DFT results

Task: estimate the r2SCAN molecular dynamics result for one impact of a neutral 30 eV Ar atom on graphite(0001) surface (incident along the normal, on a line that passes 0.08 Å from C at the top and 1.36 Å from C at the top, slab at 0 K, depths below the host's highest atom, negative above it) (remark: one trajectory, not a mean).
Answer: depth z of the projectile 69 fs into the simulation -0.94 Å, depth z of the projectile 82.2 fs into the simulation -1.61 Å and depth z of the projectile 93.3 fs into the simulation -2.26 Å